Calculated properties

When the etch step (*Si)Si(OH)3 + HF(g) → *SiH + SiF(OH)3(g) (HF breaking the last Si-Si back bond; once the site has reacted with 2 H2O) on Si(110), with one H on each top Si atom (1.25 nm² cell) is calculated with rev-vdW-DF2//r2SCAN+rVV10 (remark: r2SCAN+rVV10 missed its lab check on barriers), the activation barrier (from the adsorbed state) is 1.55 eV and the transition-state energy (relative to the separated reactants) is 1.07 eV.